Calculated properties

We ran HSE06 hybrid DFT on a vacancy of Si next to interstitial F in diamond cubic Si [Fd-3m] (charge 0, spin 1/2, about Cs symmetry, nucleus: F with 1 Si at 1.64 Å, part of the defect, 2.88 Å from the atom with the most spin) and found that its N↑ − N↓ in the atom's Voronoi cell is 0.040 electrons, its integrated s spin density inside the atomic PAW sphere is 0.001 electrons and its p-orbital spin population in the atom's PAW sphere is 0.008 electrons.

When N<sub>C</sub>-V<sub>Si</sub> in 3C-SiC (3C polytype, charge 0, spin 3/2, about C3v symmetry, nucleus: Si with 4 C at 1.84 to 1.90 Å, 1.84 Å from the atom with the most spin, mean of 6 alike) is calculated with r2SCAN on HSE06 geometries (remark: a state with opposed spins is lower; not HSE06's ground state), the N↑ − N↓ in the atom's Voronoi cell is 0.007 electrons.

When N<sub>O</sub>-F<sub>i</sub> in alpha-quartz SiO<sub>2</sub> [P3<sub>2</sub>21] (charge -1, spin 1/2, about C1 symmetry, nucleus: Si with 3 O at 1.62 to 1.63 Å and 1 N at 1.69 Å, 1.69 Å from the atom with the most spin) is calculated with HSE06 hybrid DFT, the N↑ − N↓ in the atom's Voronoi cell is 0.025 electrons, the integrated s spin density inside the atomic PAW sphere is -0.003 electrons and the d-orbital spin population in the atom's PAW sphere is 0.012 electrons.

When C<sub>O</sub>-Si<sub>Hf</sub> in baddeleyite-type HfO<sub>2</sub> (charge +1, spin 1/2, on the O site with 4 Hf at a mean 2.20 Å, about C1 symmetry, nucleus: Hf with 7 O at 2.01 to 2.37 Å, 3.37 Å from the atom with the most spin) is calculated with HSE06 hybrid DFT (remark: this charge is never the stable one), the N↑ − N↓ in the atom's Voronoi cell is 0.006 electrons, the p-orbital spin population in the atom's PAW sphere is 0.001 electrons and the d-orbital spin population in the atom's PAW sphere is 0.004 electrons.